DFT results

Crystal & Symmetry & Theory & Result & experimental value \\
\hline
NpK$_2$Rb$_3$O$_6$ & C2/m, #12 & r2SCAN shifted to the HSE06 gap+SOC & index of refraction along a at a wavelength of 589 nm 1.83; index of refraction for b-polarized light (589 nm) 1.83; refractive index along c* at a wavelength of 589 nm 1.85 & - \\
C$_4$H$_4$BrCsN$_2$O$_3$ & P2$_1$/c, #14 & r2SCAN+rVV10 shifted to the HSE06 gap & principal refractive index at 589 nm (axis inclined 64° to c) 1.57; index of refraction at 23° to the a-axis for a wavelength of 589 nm 1.76; index of refraction for b-polarized light (589 nm) 1.79 & - \\
NpK$_3$Cl$_7$ & Cm, #8 & r2SCAN+rVV10 shifted to the HSE06 gap & index of refraction at 7° to the a-axis for a wavelength of 589 nm 1.68; refractive index at 589 nm nearly normal to the ab plane 1.69; index of refraction for b-polarized light (589 nm) 1.70 & - \\
CsK4CuAs2 & P63/mmc & r2SCAN+rVV10 shifted to the HSE06 gap & index of refraction at 589 nm for light polarized perpendicular to the c-axis 2.81; RI at 589 nm (along c) 3.75 & - \\
V$_2$RbCs$_3$O$_7$ & C2/m, #12 & r2SCAN shifted to the HSE06 gap & principal refractive index at 589 nm (axis inclined 40° to c) 1.75; index of refraction for b-polarized light (589 nm) 1.84; index of refraction at 27° to the a-axis for a wavelength of 589 nm 1.85 & - \\
YLaSe$_3$ & Pnma, #62 & r2SCAN+rVV10 shifted to the HSE06 gap & index of refraction along a at a wavelength of 589 nm 3.08; index of refraction for b-polarized light (589 nm) 3.14; RI at 589 nm (along c) 3.18 & - \\
olivine lithium iron phosphate & - & r2SCAN+U shifted to the HSE06 gap & index of refraction along a at a wavelength of 589 nm 1.72; index of refraction for b-polarized light (589 nm) 1.72; RI at 589 nm (along c) 1.73 & refractive index 1.7 (triphylite, at 589 nm, greatest principal value) \\
BaNpO$_4$(OH)·H$_2$O & P-1, #2 & r2SCAN shifted to the HSE06 gap+SOC & n(589 nm) at 57° from the b axis 1.75; n(589 nm) at 36° from the b axis 1.91; index of refraction at 20° to the a-axis for a wavelength of 589 nm 1.98 & - \\
SrGe$_7$P$_{12}$ & R-3, #148 & r2SCAN shifted to the HSE06 gap & index of refraction at 589 nm for light polarized perpendicular to the c-axis 4.30; RI at 589 nm (along c) 3.90 & - \\
BaPtS2 & Cmcm & r2SCAN+rVV10 shifted to the HSE06 gap & index of refraction along a at a wavelength of 589 nm 2.98; index of refraction for b-polarized light (589 nm) 2.47; RI at 589 nm (along c) 3.27 & - \\
Fe2Ti3Sn(PO4)6 & P1 & r2SCAN+U shifted to the HSE06 gap & principal refractive index at 589 nm (axis inclined 35° to c) 1.63; index of refraction at 55° to the a-axis for a wavelength of 589 nm 1.76; principal refractive index at 589 nm (axis inclined 57° to c) 1.77 & - \\
PaAlPdO$_6$ & P312, #149 & r2SCAN shifted to the HSE06 gap & index of refraction at 589 nm for light polarized perpendicular to the c-axis 2.48; RI at 589 nm (along c) 2.42 & - \\
C$_3$H$_9$Br$_2$N & P2$_1$/c, #14 & r2SCAN+rVV10 shifted to the HSE06 gap & principal refractive index at 589 nm (axis inclined 22° to c) 1.66; index of refraction at 38° to the a-axis for a wavelength of 589 nm 1.69; index of refraction for b-polarized light (589 nm) 1.76 & - \\
AgDyTe$_2$ & P-42$_1$m, #113 & r2SCAN+rVV10 shifted to the HSE06 gap & index of refraction at 589 nm for light polarized perpendicular to the c-axis 3.79; RI at 589 nm (along c) 3.71 & - \\
PuSbO$_5$ & C2/c, #15 & r2SCAN shifted to the HSE06 gap & n(589 nm, E nearly ⊥ ac) 1.99; principal refractive index at 589 nm (axis inclined 3° to c) 2.03; refractive index along a* (λ = 589 nm) 2.38 & - \\
indium dibromide & Pnna, #52 & r2SCAN+rVV10 shifted to the HSE06 gap & index of refraction along a at a wavelength of 589 nm 2.16; index of refraction for b-polarized light (589 nm) 2.11; RI at 589 nm (along c) 2.13 & - \\
C$_{21}$H$_{15}$NO$_8$ & P1, #1 & r2SCAN+rVV10 shifted to the HSE06 gap & n(589 nm) at 33° from the b axis 1.52; principal refractive index at 589 nm (axis inclined 32° to c) 1.96; index of refraction at 31° to the a-axis for a wavelength of 589 nm 2.16 & - \\
CrMgCsF$_6$ & P312, #149 & r2SCAN+U shifted to the HSE06 gap & index of refraction at 589 nm for light polarized perpendicular to the c-axis 1.44; RI at 589 nm (along c) 1.43 & - \\
V$_2$O$_3$F$_3$ & Cm, #8 & r2SCAN+U+rVV10 shifted to the HSE06 gap & index of refraction for b-polarized light (589 nm) 1.96; refractive index at 589 nm nearly normal to the ab plane 2.11; index of refraction at 5° to the a-axis for a wavelength of 589 nm 2.19 & - \\
C$_{11}$H$_{11}$ClO$_3$ & P2$_1$, #4 & r2SCAN+rVV10 shifted to the HSE06 gap & index of refraction at 19° to the a-axis for a wavelength of 589 nm 1.62; index of refraction for b-polarized light (589 nm) 1.71; principal refractive index at 589 nm (axis inclined 17° to c) 2.61 & - \\
C$_{12}$H$_{10}$CrO$_3$S & P2$_1$, #4 & r2SCAN+rVV10 shifted to the HSE06 gap & principal refractive index at 589 nm (axis inclined 15° to c) 1.91; index of refraction for b-polarized light (589 nm) 1.93; index of refraction at 17° to the a-axis for a wavelength of 589 nm 2.00 & - \\
Mn$_6$SrO$_{11}$ & Cmc2$_1$, #36 & r2SCAN+U shifted to the HSE06 gap & index of refraction along a at a wavelength of 589 nm 3.83; index of refraction for b-polarized light (589 nm) 4.58; RI at 589 nm (along c) 3.61 & - \\
MnTaNbO6 & P21212 & r2SCAN+U shifted to the HSE06 gap & index of refraction along a at a wavelength of 589 nm 2.28; index of refraction for b-polarized light (589 nm) 2.30; RI at 589 nm (along c) 2.22 & - \\
NpFeKN$_3$ & P-1, #2 & r2SCAN shifted to the HSE06 gap & principal refractive index at 589 nm (axis inclined 33° to c) 2.18; index of refraction at 42° to the a-axis for a wavelength of 589 nm 3.69; index of refraction at 48° to the a-axis for a wavelength of 589 nm 4.29 & - \\
Fe$_2$NiBr$_6$Cl$_2$ & P-3, #147 & r2SCAN+U+rVV10 shifted to the HSE06 gap & index of refraction at 589 nm for light polarized perpendicular to the c-axis 2.20; RI at 589 nm (along c) 2.19 & - \\
NaAcRuH6 & P3m1 & r2SCAN shifted to the HSE06 gap & index of refraction at 589 nm for light polarized perpendicular to the c-axis 2.38; RI at 589 nm (along c) 2.27 & - \\
SnHgLi$_2$Se$_4$ & I-42m, #121 & r2SCAN+rVV10 shifted to the HSE06 gap & index of refraction at 589 nm for light polarized perpendicular to the c-axis 2.88; RI at 589 nm (along c) 2.87 & - \\
Ca5(AsO4)3F & P-1 & r2SCAN shifted to the HSE06 gap & refractive index nearly perpendicular to (100) at a wavelength of 589 nm 1.72; n(589 nm) at 7° from the b axis 1.73; refractive index at 589 nm nearly normal to the ab plane 1.74 & - \\
MgO$_2$F$_2$ & C2/m, #12 & r2SCAN+rVV10 shifted to the HSE06 gap & index of refraction at 31° to the a-axis for a wavelength of 589 nm 1.34; n(589 nm) at 29° from the b axis 1.38; principal refractive index at 589 nm (axis inclined 11° to c) 1.49 & - \\
C14H18Cl2N2O2Pd & P21/c & r2SCAN+rVV10 shifted to the HSE06 gap & index of refraction at 30° to the a-axis for a wavelength of 589 nm 1.71; index of refraction for b-polarized light (589 nm) 1.88; principal refractive index at 589 nm (axis inclined 34° to c) 2.01 & - \\
Na2PbUO6 & R3 & r2SCAN shifted to the HSE06 gap & index of refraction at 589 nm for light polarized perpendicular to the c-axis 2.25; RI at 589 nm (along c) 2.24 & - \\
BePbSi$_2$O$_6$ & C2/c, #15 & r2SCAN shifted to the HSE06 gap & index of refraction at 9° to the a-axis for a wavelength of 589 nm 1.76; index of refraction for b-polarized light (589 nm) 1.79; refractive index at 589 nm nearly normal to the ab plane 1.85 & - \\